DFT (r2SCAN) gives K3W4O12 [Im-3m] (+2% uniaxial strain along [001]) a density of states within about 0.4 eV of the Fermi energy of 0.179 states/eV per atom.
DFT-PBE gives Tl2ZnSnS4 [C2/m] a mean atomic volume of 24 A^3/atom.
r2SCAN+rVV10 predicts that Bi$_2$Pb$_2$Se$_5$ [P-3m1] (+2% biaxial strain in the (0001) plane) has a mean atomic volume of 29 A^3/atom.
AM05 gives Sc$_3$YLu$_2$O$_9$ [P3m1] (-3% biaxial strain in the (0001) plane) an average electron effective mass of 1.26 m_e.